Task: estimate the r²SCAN with half a core hole result for an O atom (neighbours Ga at 1.82 Å (which has 4 O), In at 2.06 Å (6 O), In at 2.06 Å (6 O)) in amorphous In-Ga-O with In:Ga = 2:1 (pristine structure from quench run 7, 1 eV line broadening, absolute energy scale set by the measured peak of ZnO) (remark: such values missed their lab check; a learned potential made the glass).
Answer: onset energy of the oxygen K-edge NEXAFS spectrum at the 0.25 Mb level 531.56 eV, centre of gravity of the oxygen K-edge X-ray absorption spectrum over 528–548 eV 539.46 eV, E_peak (O K-edge XAS, peak 1 of 4) 533.8 eV, hν at the 2nd of 4 O K-edge absorption maxima 537.2 eV, energy of the 3rd of 4 peaks in the O K-edge XAS spectrum 541.7 eV and O K-edge XAS peak position (4th of 4 peaks) 546.8 eV